## Al (Fm-3m), random substitution of aluminum by cobalt, defect-to-lattice-site ratio 12.0:100, initial spin moments aligned parallel
PBEsol results
typical distance from Co to the nearest Co: 3.07 Å
typical distance from Co to the nearest Al: 2.54 Å
typical distance from Al to the nearest Al: 2.67 Å